Cd3S2Te (Fdd2, no. 43); RS-DDH; theoretical largest gap near E_F 1.781 eV; theoretical occupied-unoccupied gap 1.781 eV